{"compound": "Na₂CaMg₃Al₂S₈", "space_group": "P1, no. 1", "method": "r2SCANh", "E_form [eV per atom]": -1.62}
{"compound": "ScCd₂ intermetallic", "space_group": "P6₂22, no. 180", "method": "DFT (r2SCAN)", "E_form [eV per atom]": -0.14}
{"compound": "Zr2O", "space_group": "P-31m", "method": "DFT (r2SCAN)", "E_form [eV per atom]": -1.99}
{"compound": "ordered CsW₁.₅Mo₁.₅Te₁.₅Se₁.₅", "space_group": "P-6, no. 174", "method": "r2SCAN+rVV10", "E_form [eV per atom]": -0.62}
{"compound": "silver tantalum sulfide Ag₃TaS₄", "space_group": "Pmn2₁, no. 31", "method": "r2SCAN+rVV10", "E_form [eV per atom]": -0.54}
{"compound": "La₃Al intermetallic", "space_group": "Pm-3m, no. 221", "method": "r2SCAN+rVV10", "E_form [eV per atom]": -0.23}
{"compound": "Ge2Po3", "space_group": "R-3m", "method": "DFT (r2SCAN)", "E_form [eV per atom]": 0.12}
{"compound": "In2BiAs2", "space_group": "P-6m2", "method": "r2SCAN+rVV10", "E_form [eV per atom]": -0.04}
{"compound": "scandium tin nitride Sc₃SnN", "space_group": "Pm-3m, no. 221", "method": "DFT-PBEsol", "E_form [eV per atom]": -1.30}
{"compound": "CaNd3Te4", "space_group": "Cmmm", "method": "DFT (r2SCAN)", "E_form [eV per atom]": -1.72}
{"compound": "calcium bismuth oxide Ca₄Bi₂O", "space_group": "I4/mmm, no. 139", "method": "DFT (r2SCAN)", "E_form [eV per atom]": -1.74}
{"compound": "InSbOS₂", "space_group": "Pnma, no. 62", "method": "r2SCAN+rVV10", "E_form [eV per atom]": -0.81}
{"compound": "Sc₅PS₄", "space_group": "I4/m, no. 87", "method": "DFT (r2SCAN)", "E_form [eV per atom]": -2.06}
{"compound": "Bi₄CuSnIr₇Se₁₁", "space_group": "R3, no. 146", "method": "r2SCAN+rVV10", "E_form [eV per atom]": -0.35}
{"compound": "Cu2In2TiS4", "space_group": "P42/mcm", "method": "r2SCAN+rVV10", "E_form [eV per atom]": -0.72}
{"compound": "AcSn₃ intermetallic", "space_group": "Fm-3m, no. 225", "method": "DFT (r2SCAN)", "E_form [eV per atom]": -0.50}
{"compound": "NaGa(BO₃)F", "space_group": "P-6, no. 174", "method": "r2SCAN+rVV10", "E_form [eV per atom]": -2.51}
{"compound": "rhodium antimonide Rh₂Sb", "space_group": "Fm-3m, no. 225", "method": "DFT (r2SCAN)", "E_form [eV per atom]": -0.37}
{"compound": "RbNbO2F2", "space_group": "Pc", "method": "DFT (r2SCAN)", "E_form [eV per atom]": -3.10}
{"compound": "nickel iridium silicide NiIrSi", "space_group": "F-43m, no. 216", "method": "DFT (r2SCAN)", "E_form [eV per atom]": -0.58}
{"compound": "NaMo3Tc3Te3Se5", "space_group": "P1", "method": "r2SCAN+rVV10", "E_form [eV per atom]": -0.64}
{"compound": "rhombohedral BiAlO3", "space_group": "R3c", "method": "DFT (r2SCAN)", "E_form [eV per atom]": -2.26}
{"compound": "Y₂GaSbO₇", "space_group": "Imma, no. 74", "method": "DFT (r2SCAN)", "E_form [eV per atom]": -2.82}
{"compound": "SrPo₂O₂(BO₃)₂", "space_group": "R-3m, no. 166", "method": "r2SCAN+rVV10", "E_form [eV per atom]": -2.01}
{"compound": "Hg₂ZnTe₂Se", "space_group": "Imm2, no. 44", "method": "DFT (r2SCAN)", "E_form [eV per atom]": -0.35}
{"compound": "LaAsS", "space_group": "Pnma, no. 62", "method": "r2SCAN+D4", "E_form [eV per atom]": -1.93}
{"compound": "tin arsenide Sn₂As₃", "space_group": "R-3m, no. 166", "method": "optB86b-vdW", "E_form [eV per atom]": 0.00}
{"compound": "Ba2HgTeO6", "space_group": "Fm-3m", "method": "DFT (r2SCAN)", "E_form [eV per atom]": -1.92}
{"compound": "mercury molybdenum oxide Hg₈Mo₃O₁₃", "space_group": "P2/c, no. 13", "method": "r2SCAN+rVV10", "E_form [eV per atom]": -1.23}
{"compound": "YSc₃ intermetallic", "space_group": "Cmcm, no. 63", "method": "DFT (r2SCAN)", "E_form [eV per atom]": 0.03}
{"compound": "Cs₂HgBr₃Cl", "space_group": "Pnma, no. 62", "method": "r2SCAN+rVV10", "E_form [eV per atom]": -1.50}
{"compound": "Li₂Ge₂S₅", "space_group": "Pmm2, no. 25", "method": "r2SCAN+D4", "E_form [eV per atom]": -0.81}